First-principles data

Compound, Space group, System, Method, Remark, Result
gaseous TaO(NH2)3, -, name: triamidooxotantalum, CCSD(T)//ωB97X-D3(BJ), not checked against measurements; the ion is at best metastable, VDE of the anion 0.74 eV
amorphous InGaZnO_x (In/Ga/Zn molar ratio 5/1/6), -, "O atom (bonded to 1 In and 3 Zn; 3.68 Å from the defect) at an O vacancy (charge +2; the missing O was bonded to 3 In; nearest metals In at 2.3 Å, In at 2.5 Å, In at 3.0 Å, In at 3.2 Å and In at 3.3 Å)", HSE06 on r²SCAN geometries, such values missed their lab check; a learned potential made the glass; includes a lasting rearrangement of the glass, ¹⁷O C_Q -1.47 MHz
gas-phase dissociative electron attachment e⁻ + AlCpCl → AlCl + Cp⁻, -, -, B2GP-PLYP-D3(BJ)//ωB97X-D3(BJ), not checked against measurements, thermochemical threshold Eth(0 K) -0.24 eV
MgCl2(10-14), -, "reaction MgH2* → Mg vacancy + MgH2(g) at a top Mg atom (originally bonded to 5 Cl), 1.56 nm² cell", rev-vdW-DF2//r²SCAN+rVV10, not checked against measurements, energy change on desorption of the etch product 2.44 eV
monoclinic ZrO₂, -, "Re_{Zr}, spin state with total moment 2 μB for defect charge -1 and 1 μB for defect charge -2, metastable form of the defect at charge -1", HSE, "one charge is never the lowest (negative U); the spin is unsure; such barriers missed their lab check, and real ones can be far lower", "classical barrier to electron trapping by the defect in charge state -1, from configuration-coordinate curves 0.05 eV; ΔEb for e⁻ capture (Marcus), initial charge state -1 0.05 eV"
Σ89 (13 3 0)[001] symmetric tilt grain boundary in bcc W, -, -, PBEsol + Landauer transport, the same calculation in r2SCAN missed its lab check, specific resistance 0.955 fΩ m²; average electron reflection coefficient 47.8 %; specific Landauer conductance (per unit area) 0.5000 ×10¹⁵ S/m²
gas-phase dissociation ScCl2(NEtMe) → ScCl2 + NEtMe, -, -, B2GP-PLYP-D3(BJ)//ωB97X-D3(BJ), not checked against measurements, BDE at 0 K 4.09 eV
amorphous HfO2 with 6.7 OH per nm², -, "surface O atom (bonded to H and Hf, and to Al of the adsorbate; donating an H bond to O; 0.1 Å below the adsorbate-free surface's top heavy atom) beside intact adsorbed AlMe3, coverage 0.84 per nm²", r²SCAN on r²SCAN+rVV10 geometries, "one small patch, and a learned potential made the glass; a bond of the surface opens", "ground-state Bader charge of O -1.49 e; Bader charge on O in the core-hole state, including the charge of the hole -0.89 e"
cubic Y₂O₃, Ia3̄, "V_{Y}, charge -2, spin 1/2, on the Y site with 6 O at a mean 2.28 Å, about C1 symmetry, nucleus: O with 3 Y at 2.15 to 2.20 Å, 3.2 Å from the atom with the most spin", DD-PBE0 on HSE06 geometries, this charge is never the stable one, "isotropic ¹⁷O hyperfine constant A_iso -3.01 MHz; axial component of the ¹⁷O hyperfine tensor, (A∥ − A_iso)/2 -3.52 MHz; ¹⁷O nuclear quadrupole coupling e²Qq/h -1.42 MHz; net spin within the atom's Voronoi cell 0.020 electrons"
one H2O molecule on free-standing monolayer h-BN with a four-atom hole (one N and its three neighbours) whose 6 rim atoms are replaced by O, -, -, r²SCAN+rVV10, -, zero-point contribution to the permeation TS energy with respect to the isolated gas-phase species 0.132 eV
"TiN(111), with a full layer of O in the places of the next N, and H on one O in three", -, "C atom (in C8H27MoN4; bonded to 3 H and N; one of 8 alike) of reacted Mo(NMe2)4 (turned into C8H27MoN4 (with H3 from the slab, on O)), coverage 1.08 per nm²", RPBE ΔSCF on r²SCAN+rVV10 geometries, "its lab check passed, but had no case like this; an idealized termination; other products may be lower; the hole is probably overscreened in this small cell", C 1s core-level binding energy relative to EF (calibrated against one experimental peak) 286.33 eV
CHCO* → CHC* + O* on Ru(0001) precovered with 11.8 O/nm², -, cell cross-section 1.02 nm^2, optB88-vdW//rev-vdW-DF2, not checked against measurements; an adsorbed state may be short-lived, ΔrE for separately adsorbed species 0.86 eV
the gas-phase dissociation Mg(NEt2)(OH)⁻ → Mg(OH) + NEt2⁻, -, -, ωB97M-V//ωB97X-D3(BJ), not checked against measurements, dissociation energy at 0 K 2.51 eV
zinc-blende SiGe, F4̄3m, "Hg_{Si}, ordered-alloy cell, N↑ − N↓ equivalent to 2 μB with defect charge 0 and 1 μB with defect charge -1", r²SCAN, the spin is unsure, "generalized coordinate change ΔQ, charge states 0/-1 1.19 amu^½ Å; maximum atomic displacement between charge states 0 and -1 0.05 Å"
2H-MoSe2 (P63/mmc) with As on 1% of the Se sites (3.2×10²⁰ cm⁻³), -, "bulk layered crystal, periodic array of neutral dopants, at the undoped r2SCAN+rVV10 lattice", r²SCAN+rVV10, not checked against measurements, ⟨Δa/a⟩ expected on full cell relaxation -0.082 %; strain along the c axis if the cell were allowed to relax -0.424 %; strain ⊥ c expected on cell optimisation 0.089 %; (Δa/a)/N_dopant -2.54 Å3; calculated band gap change due to dopant-induced lattice strain alone -0.023 eV
[Ru(C₄H₅NO₄)(H₂O)₃]+ in water, -, "octahedral, doublet, ligand bound by 1 amine N and 2 carboxyl O; ligand, in any protonation state: iminodiacetate", B3LYP-D4/C-PCM with 12 explicit outer waters, -, mean Ru–O_carboxyl distance 1.998 Å; average Ru–N(amino) bond distance 2.085 Å; d_avg(Ru–OH₂) 2.088 Å; total number of HBs donated to the outer solvating waters 7; H-bond count with outer waters (solute as acceptor) 4
amorphous InGaZnO_x (In/Ga/Zn molar ratio 1/1/2), -, "In atom (bonded to 5 O at 2.05 to 2.20 Å), quenched sample no. 5, free of defects", r²SCAN with semicore states, "such values missed their lab check, which had only other elements; a learned potential made the glass", ¹¹⁵In NMR quadrupolar coupling parameter C_Q 435 MHz
single Al-for-Si substitution in the terminating Si plane of NiSi₂(111), -, -, BEEF-vdW on rescaled rev-vdW-DF2 geometries, the same calculation in rev-vdW-DF2 missed its lab check on pure metals, "substitution energy of Al for Si relative to bulk Al and bulk Si -0.26 eV; E_seg (vs. equivalent site 4.6 Å deep, negative when this site is preferred) 0.52 eV"
non-polar Pbcn phase of HfO₂ with 6.25% of the cations replaced by Al and 1.56% of the O sites vacant for charge compensation, -, "in-plane lattice fixed to the polar phase's (111) plane at +2% biaxial strain, most stable orientation of this phase, one Hf₃₀Al₂O₆₃ special quasirandom structure", HSE06 on r²SCAN+rVV10 geometries, not checked against measurements, "offset of the highest occupied level from that of the polar Pca2_1 film, aligned at the anions -0.23 eV; E_CBM − E_CBM(polar Pca21 film), aligned at the anions 0.08 eV"
"the aqueous conversion of [VCl(OH)2(H2O)3] (octahedral, triplet) to [VCl(OH)2(H2O)2] (trigonal bipyramidal, triplet)", -, balanced by liquid water, PBE0-D3(BJ)/SMD//B3LYP-D4 with no outer waters, not checked against measurements, ΔG° at 25 °C 0.1 kJ mol⁻¹
gaseous PtCl2⁻, -, "doublet, anion of: platinum dichloride", ωB97X-D3(BJ), -, distance between the central Pt atom and a coordinating Cl atom 2.259 Å; Cl–Pt–Cl angle 180 °
ferroelectric o-phase (Pca21) Hf₀.₅Zr₀.₅O₂ (001) layer between two grounded Ti-terminated TiN (111) contacts, -, "8 cation planes thick, ordered alloy, rock-salt TiN strained to fit the film, abrupt single-domain model, polarization counted from cubic fluorite, with 1 O removed for each outermost cation at its top interface, at the bottom electrode", PBEsol on r²SCAN+rVV10 geometries, "the same calculation in r2SCAN+rVV10 missed its lab check; a band edge is near the Fermi level in r2SCAN+rVV10, so carriers may spill into the film; includes any change in the interface's bonding", change in electron Schottky barrier height on polarization reversal (P away from minus toward the electrode) 0.25 eV
CHCHCHCHCHO(ads) → CHCHCHCCHO(ads) + H(ads) on the Ir(111) surface, -, -, harmonic transition-state theory on optB88-vdW//rev-vdW-DF2, the same calculation in rev-vdW-DF2 missed its lab check on barriers, log10(kf/s⁻¹) at 200 °C 8.1; log10(kf/s⁻¹) at 300 °C 9.1; log10(kf/s⁻¹) at 400 °C 9.8; log10 of the reverse reaction rate per site in s⁻¹ at unit coverages and 300 °C 5.7
dissociation of SiHN(C(CH₃)(NCH(CH₃)₂))(CH(CH₃)₂)* into SiN(C(CH₃)(NCH(CH₃)₂))(CH(CH₃)₂)* and H* on Ni/Si-terminated NiSi(111), -, -, rev-vdW-DF2, this method missed its lab check; the surface itself rearranges, "ETS − EIS, with the adsorbed reactant as initial state 0.05 eV"
aqueous cleavage of the Si-O bond of Si(OH)2(O⁻)-OSiH3 (a cluster model of SiO2 in an alkali) by HF with H3O⁺, -, "3 extra explicit H2O, [preassociated etchant] = 1 M, associative mechanism", ωB97M-V/SMD//B3LYP-D4, this method missed its lab check, "relative Gibbs energy of the pre-reactive complex (25 °C, separated reactants as zero) -74.8 kJ mol⁻¹; first transition-state free energy referenced to the reactants at infinite separation (silicon–fluorine bond formation, 25 °C) -42.6 kJ mol⁻¹; G(first intermediate, adduct) − G(separated reactants) at 25 °C -61.8 kJ mol⁻¹; Gibbs free energy of the second transition state (H transfer) relative to the separated reactants at 25 °C -58.8 kJ mol⁻¹; Gibbs free energy of the second intermediate (adduct) relative to the separated reactants at 25 °C -59.8 kJ mol⁻¹; product-complex free energy at 25 °C, referenced to the free reactants -91.8 kJ mol⁻¹"
the aqueous half-reaction [WO2Cl2(H2O)2] + H⁺ + e⁻ ⇌ [WOCl2(OH)(H2O)2], -, -, ωB97M-V/SMD//B3LYP-D4 with no outer waters, this method missed its lab check; the method's mean absolute error on like measurements is 0.49 V, E° vs SHE 0.04 V
amorphous InGaZnO_x (In/Ga/Zn molar ratio 10/1/1), -, "O atom (bonded to 3 In and 1 Ga; 3.41 Å from the defect) at interstitial H (charge +1; as a hydroxyl; nearest metals In at 2.6 Å, In at 2.6 Å, Ga at 2.7 Å, In at 3.1 Å and Zn at 3.2 Å)", r²SCAN, "not checked against measurements; a learned potential made the glass; without the cell's charged background, about 0.2 eV higher per unit of positive charge; with the core hole its sign may differ", initial-state chemical shift of the O 1s binding energy from its mean in the defect-free film 0.77 eV; initial-state chemical shift of the O 1s XPS binding energy from the same atom's defect-free value 0.55 eV
cleavage of the Si–N bond of the silicon nitride cluster model Si(NH₂)₂F-NHSiH₃ by H₃PO₄ in aqueous solution, -, "plus 6 explicit H2O, etchant conc. 1 M, proceeding associatively", PBE0-D3(BJ)/SMD//B3LYP-D4, this method missed its lab check, "relative Gibbs energy of the pre-reactive complex (25 °C, separated reactants as zero) -6.2 kJ mol⁻¹; first transition-state free energy referenced to the reactants at infinite separation (silicon–oxygen bond formation, 25 °C) 2.8 kJ mol⁻¹; G(first intermediate, adduct) − G(separated reactants) at 25 °C -44.6 kJ mol⁻¹; Gibbs free energy of the second transition state (H transfer) relative to the separated reactants at 25 °C -40.4 kJ mol⁻¹; Gibbs free energy of the second intermediate (adduct) relative to the separated reactants at 25 °C -69.2 kJ mol⁻¹; free energy of the Si–O bond-forming transition state TS3 relative to the isolated reactants at 25 °C -34.2 kJ mol⁻¹"
am-InGaZnO₄, -, "O atom (bonded to 1 In, 1 Ga and 1 Zn; 3.14 Å from the defect) at interstitial H (charge +1; as a hydroxyl; nearest metals Ga at 2.3 Å, In at 2.7 Å, In at 2.8 Å, Ga at 2.8 Å and In at 3.0 Å)", r²SCAN, such values missed their lab check; a learned potential made the glass, ¹⁷O C_Q 4.43 MHz; asymmetry ηQ of the quadrupole coupling tensor 0.56
α-Ga₂O₃, R3̄c, Ni_{Ga}, DD-RSH-CAM, less sure for a partly filled d or f shell; the host's gap may be too wide; this method missed its lab check, acceptor ionization energy (0/-) 2.26 eV; transition level ε(0/-) measured down from the CBM 3.64 eV
an SnS-type monolayer of GeSe, -, "at +4% biaxial strain, relaxed from a polar start", r²SCAN, not checked against measurements, energy of the valence band top measured from the vacuum level above -5.312 eV; CB edge position vs. top vacuum level -3.439 eV
isolated system of one neutral helium atom and one neutral sodium atom, -, "zero of energy at infinitely separated atoms, lowest electronic state obtained", scalar-relativistic CCSD(T), not checked against measurements, V(r = 0.6 Å) 56.34 eV; V(r = 0.7 Å) 37.87 eV; V(r = 0.8 Å) 24.80 eV; V(r = 0.9 Å) 16.04 eV; V(r = 1 Å) 10.35 eV; V(r = 1.1 Å) 6.690 eV